crystal, space group, system, measured, theory, result
lead dioxide, "Pnma, no. 62", -, "PbO2 (β, P42/mnm): optical gap 1.7 eV", HSE06, calculated E_gap 0.58 eV
In6Au3Cs, "R-3m, no. 166", spin-orbit: if heavy, -, "the Boltzmann equation for a metal (r²SCAN, scaled by Ziman's formula, with PBEsol's spin-orbit correction)", phonon contribution to the resistivity at 77 K from Ziman's formula with the r2SCAN functional and any spin-orbit coupling (SOC) correction 5.23 μΩ-cm